DFT results

LiAs3O8 [C2/m] / DFT (r2SCAN) / ⟨dNN⟩ (Li site, 2-fold coordination): 1.919 Å